DFT results

According to r2SCAN+rVV10, MgPb₂F₆ (space group P3m1, no. 156) has a density ρ of 7.64 g cm⁻³, an energy above the lowest-energy combination of other phases of 49 meV atom⁻¹ and an atomization energy per atom of 4.46 eV/atom.
According to DFT-PBE, Mg₈Dy (space group I4/mmm, no. 139) has a density ρ of 2.75 g cm⁻³, an energy above the lowest-energy combination of other phases of 3 meV atom⁻¹ and an electronic DOS g(EF) of 0.42 per eV per atom.
At the r2SCAN+rVV10 level, CsGaSnTe4 (space group I222) shows a density ρ of 4.75 g cm⁻³, an energy above the lowest-energy combination of other phases of 23 meV atom⁻¹ and an atomization energy per atom of 3.04 eV/atom.
According to DFT-PBE, ZnBa₂F₆ (space group I4/mmm, no. 139) has a density ρ of 5.29 g cm⁻³, an energy above the lowest-energy combination of other phases of 28 meV atom⁻¹ and an atomization energy per atom of 4.65 eV/atom.
According to DFT-r2SCAN, Hf₃Y₂Ca₃O₁₂ (space group P1, no. 1) has a density ρ of 6.53 g cm⁻³, an energy above the lowest-energy combination of other phases of 33 meV atom⁻¹ and an atomization energy per atom of 7.06 eV/atom.
According to DFT-r2SCAN, Co₉H (space group Immm, no. 71) has a density ρ of 8.83 g cm⁻³, an atomization energy per atom of 4.45 eV/atom and an electronic DOS g(EF) of 0.61 per eV per atom.
According to LAK, ordered Rb₀.₅Na₀.₅ZnP (space group P-3m1, no. 164) has a density ρ of 3.57 g cm⁻³ and an energy above the lowest-energy combination of other phases of -1 meV atom⁻¹.
At the DFT-PBE level, Pd₁₄Mn₅ (space group C2/m, no. 12) shows a density ρ of 9.90 g cm⁻³, an atomization energy per atom of 3.91 eV/atom and an electronic DOS g(EF) of 0.96 per eV per atom.
According to r2SCAN+U, NbFe₅SrO₁₁ (space group P6₃mc, no. 186) has a density ρ of 5.17 g cm⁻³ and an energy above the lowest-energy combination of other phases of 40 meV atom⁻¹.
At the DFT-PBE level, Rh₃Y₇ (space group P6₃mc, no. 186) shows a density ρ of 5.93 g cm⁻³, an energy above the lowest-energy combination of other phases of 1 meV atom⁻¹, an atomization energy per atom of 5.24 eV/atom and an electronic DOS g(EF) of 0.71 per eV per atom.
According to DFT-r2SCAN, Ni₅CeSb₃ (space group Cmcm, no. 63) has a density ρ of 8.46 g cm⁻³, an energy above the lowest-energy combination of other phases of 50 meV atom⁻¹, an atomization energy per atom of 4.27 eV/atom and an electronic DOS g(EF) of 0.66 per eV per atom.
According to DFT-r2SCAN, tolbachite (CuCl₂) (space group C2/m, no. 12) has a density ρ of 3.25 g cm⁻³ and an atomization energy per atom of 2.92 eV/atom. In experiments on CuCl2 (C2/m), the density is 3386 kg/m³ (298 K) and the cohesive energy is 2.85 eV per atom (heats of formation).
At the vdW-DF3-opt2 level, KRbO (space group R-3m, no. 166) shows a density ρ of 3.33 g cm⁻³ and an energy above the lowest-energy combination of other phases of 4 meV atom⁻¹.
According to DFT-PBE, Ti₉O (space group C2/m, no. 12) has a density ρ of 4.70 g cm⁻³, an energy above the lowest-energy combination of other phases of 14 meV atom⁻¹, an atomization energy per atom of 5.63 eV/atom and an electronic DOS g(EF) of 0.77 per eV per atom.
According to DFT-r2SCAN, AgLuCaTe₃ (space group R3m, no. 160) has a density ρ of 6.20 g cm⁻³ and an atomization energy per atom of 3.96 eV/atom.
At the r2SCAN+rVV10 level, RbMnTaS4 (space group Ama2) shows a density ρ of 3.75 g cm⁻³, an energy above the lowest-energy combination of other phases of 70 meV atom⁻¹ and an atomization energy per atom of 4.76 eV/atom.
According to DFT-r2SCAN, Zn₄Mg₃Pr (space group P4/mmm, no. 123) has a density ρ of 5.04 g cm⁻³ and an electronic DOS g(EF) of 0.371 per eV per atom.
At the DFT-PBE level, Al₆Ni₅Ti₄Li₅ (space group R3m, no. 160) shows a density ρ of 4.33 g cm⁻³, an energy above the lowest-energy combination of other phases of 12 meV atom⁻¹, an atomization energy per atom of 4.13 eV/atom and an electronic DOS g(EF) of 0.26 per eV per atom.
At the r2SCAN+U+rVV10 level, CoY₅CsI₈ (space group P4/m, no. 83) shows a density ρ of 5.05 g cm⁻³ and an energy above the lowest-energy combination of other phases of 24 meV atom⁻¹.
At the DFT-PBE level, Tl₃AsO₄ (space group P6₃, no. 173) shows a density ρ of 6.32 g cm⁻³, an energy above the lowest-energy combination of other phases of -162 meV atom⁻¹ and an atomization energy per atom of 3.76 eV/atom.
According to r2SCAN+D4, N₂S₃O·H₂O (space group P1, no. 1) has a density ρ of 2.03 g cm⁻³ and an energy above the lowest-energy combination of other phases of 328 meV atom⁻¹.
At the r2SCAN+rVV10 level, Rb8As2Te9 (space group P-1) shows a density ρ of 4.59 g cm⁻³, an energy above the lowest-energy combination of other phases of 35 meV atom⁻¹ and an atomization energy per atom of 2.71 eV/atom.
At the DFT-PBE level, FeMnP₄ (space group P2/m, no. 10) shows a density ρ of 4.98 g cm⁻³, an energy above the lowest-energy combination of other phases of 26 meV atom⁻¹, an atomization energy per atom of 4.29 eV/atom and an electronic DOS g(EF) of 0.39 per eV per atom.
At the DFT-r2SCAN level, Ta5Al3C (space group P63/mcm) shows a density ρ of 11.95 g cm⁻³, an energy above the lowest-energy combination of other phases of 42 meV atom⁻¹, an atomization energy per atom of 6.87 eV/atom and an electronic DOS g(EF) of 0.30 per eV per atom.